First-principles data

1. (10-11)-oriented hcp nickel surface, 9.4 Å film: EAM (force field) specific surface energy 1.76 J m⁻² [experiment: Ni (Fm-3m): mean surface energy = 1.94 J/m² (at melting point, in vacuum, zero creep)]
2. monoclinic magnesium cadmium zinc selenide (Mg4CdZnSe6) (P2/m), neutral Vac_Se (site 2 of 4), 48-atom cell, from the pure elements: r²SCAN+D3(BJ)+SOC (remark: doubtful: it includes the strain energy of another functional's geometry) formation energy 2.93 eV